| crystal | case | theory | remark | result |
|---|---|---|---|---|
| an O vacancy with added H near the interface of Al-doped HfO2/SiO2 on Si(001) | 0.5 Å into the amorphous SiO2 from interface 2, the first interface of SiO2 with HfO2 | HISS | one site in one model; includes a wider rearrangement of the stack; not checked against measurements | binding energy Eb referenced to an isolated H atom, positive for a bound state, with the defect charge unchanged at +1 4.25 eV; H binding energy with respect to the isolated atom, Fermi energy at the valence-band edge of Si (positive if binding is favourable) 3.02 eV; E_bind (isolated H atom reference, EF = EV + Eg/2 of Si, > 0 if bound) 2.31 eV |
| substitutional N on an O site with added H near the amorphous Al2O3/amorphous InGaZnO4 interface | in the amorphous InGaZnO4, 6.5 Å away from interface 1 | HISS | one site in one model; includes a wider rearrangement of the stack; an unsure charge correction; its depth differs with its charge; the passivant doesn't stay bonded at the defect; not checked against measurements | binding energy Eb referenced to an isolated H atom, positive for a bound state, with the defect charge unchanged at +5 2.79 eV; E_bind of H (isolated-atom reference, positive = stable against loss of the atom), EF at the amorphous InGaZnO4 VBM 5.38 eV; hydrogen binding energy (positive when bound, relative to the free atom) for a midgap Fermi level in amorphous InGaZnO4 3.60 eV |
| P on Si's site with added H near the interface of pseudomorphic Si0.5Ge0.5 on Si(001) | 3.4 Å from interface 1 on the Si side | HISS | one site in one model; the passivant doesn't stay bonded at the defect; not checked against measurements | binding energy with respect to free atomic hydrogen (positive if favorable) for a Fermi level at the Si0.5Ge0.5 valence band edge 0.69 eV |
| H at an S vacancy near the interface of hexagonal BN with monolayer MoS2 | 1.5 Å from interface 1 in monolayer MoS2 | HISS | one site in one model; includes a wider rearrangement of the stack; a broken-symmetry spin state; not checked against measurements | binding energy Eb referenced to an isolated H atom, positive for a bound state, with the defect charge unchanged at -1 2.83 eV; binding energy relative to a free H atom, positive if bound, Fermi level at the conduction-band bottom of 1L MoS2 2.82 eV |
| N on Si's site with added H near the interface of nitrided SiO2 on Si(001) | 2.6 Å from interface 1 on the Si side | HISS | one site in one model; includes a wider rearrangement of the stack; the passivant doesn't stay bonded at the defect; not checked against measurements | binding energy Eb referenced to an isolated H atom, positive for a bound state, with the defect charge unchanged at 0 3.93 eV; E_bind (isolated H atom reference, EF = EV + Eg/2 of Si, > 0 if bound) 3.93 eV |
| S vacancy with added H near the interface of amorphous HfO2 on monolayer WS2 | 1.5 Å from interface 1 in monolayer WS2 | HISS | one site in one model; the passivant doesn't stay bonded at the defect; its depth differs with its charge; not checked against measurements | binding energy Eb referenced to an isolated H atom, positive for a bound state, with the defect charge unchanged at 0 3.31 eV; binding energy Eb referenced to an isolated H atom, positive for a bound state, with the defect charge unchanged at -1 2.78 eV; Eb relative to an isolated H atom (positive if bound), EF at the valence-band maximum of monolayer WS2 4.62 eV; binding energy (positive if bound) relative to a free H atom, Fermi level at mid-gap of monolayer WS2 3.55 eV; binding energy relative to a free H atom, positive if bound, Fermi level at the conduction-band bottom of 1L WS2 2.78 eV |
| an N dangling bond (backed by two Si) with added H near the interface of Si3N4 on the polar faces of Al0.25Ga0.75N | 5.4 Å into the amorphous Si3N4 from interface 1, the metal face, (0001), of Al0.25Ga0.75N against Si3N4 | HSE06 | one site in one model; a lower structure may be missing; a form with H as a separate proton is probably lower; not checked against measurements | binding energy Eb referenced to an isolated H atom, positive for a bound state, with the defect charge unchanged at 0 4.76 eV; binding energy with respect to free atomic hydrogen (positive if favorable) for a Fermi level at the Al0.25Ga0.75N valence band edge 3.01 eV |
| Al_Si + H near the 4H-SiC/SiO2 interface (polar faces) | 3.2 Å deep in 4H-SiC, interface 1, Si-face (0001) 4H-SiC/SiO2 | HSE06 | one site in one model; not checked against measurements | binding energy Eb referenced to an isolated H atom, positive for a bound state, with the defect charge unchanged at 0 2.93 eV; energy released on capture of an isolated hydrogen atom from vacuum (EF − EV = 0 in 4H-SiC) 2.93 eV; binding energy relative to an isolated H atom with the Fermi level at midgap of 4H-SiC (positive = bound) 1.54 eV; hydrogen binding energy referenced to the isolated atom in the n-type limit (Fermi energy at the CBM of 4H-SiC, positive if favorable) -0.03 eV |